Calculated properties

Formula	Theory	Remark	TS Br···B distance (bond cleavage) [Å]	Imaginary frequency of the transition state (magnitude, rigid slab) [cm⁻¹]	net adsorbate charge at the transition state from Bader analysis [e]	ZPE correction to Ea,fwd [eV]
surface reaction BHBr2_ads → BHBr_ads + Br_ads on single-crystal Mo(111)	rev-vdW-DF2	a reactant or product has no intact minimum; further bonds break past the saddle	2.45	187	-1.00	-0.02